Calculated properties

At the DFT (PBEsol) level, Ca2Rh5B4 (Fmmm) (r2SCAN structure, axes a < b < c) shows a mean Fermi velocity vF of 4.33 ×10⁵ m/s.
At the DFT (PBEsol) level, YMo6Se8 (R-3) (r2SCAN structure) shows a mean Fermi velocity vF of 1.70 ×10⁵ m/s.